cesium hexafluoroiridate(IV) (space group Fm-3m) was studied in mBEEF (remark: doubtful: it includes the strain energy of another functional's geometry), where its formation energy per atom equals -2.4 eV per atom. In2Ag6Au3 (space group C2/m) was studied in HSE12s+SOC, where its electronic density of states near the Fermi level (within about 0.4 eV) equals 0.239 states/eV per atom. Within rVV10, C8H6Te2 (space group P21/c) (remark: doubtful) is found to have an orientationally averaged effective hole mass (harmonic average) of 1.041 mₑ. WPt7 (space group Fm-3m) was studied in PBEsol (remark: without LO-TO splitting), where its top zone-centre optical mode equals 198 cm⁻¹.